Computed values

fluorite-type platinum dialuminide (Fm-3m)
functional: DFT-PBEsol
density of states within about 0.2 eV of the Fermi level: 0.394 states/eV per atom
mean Fermi velocity: 9.909 10⁵ m/s
shear modulus (Hill average): 43.85 GPa
Young's modulus (Hill average): 118.9 GPa
elastic constant C11: 187.5 GPa
elastic constant C12: 112.1 GPa

MoB (Cmcm), on the lattice of NiB
functional: DFT-PBEsol
density of states within about 0.2 eV of the Fermi level: 0.329 states/eV per atom
mean Fermi velocity: 7.538 10⁵ m/s

C1 Mn1 Y1 (P4/nmm)
functional: PW91
density of states within about 0.2 eV of the Fermi level: 0.877 states/eV per atom

Li3 Mn2 Zn3 (P4mm)
functional: DFT (LDA)
density of states within about 0.2 eV of the Fermi level: 0.745 states/eV per atom
spin polarisation near the Fermi level: -47.70 %
largest spin moment on one atom: 3.585 μB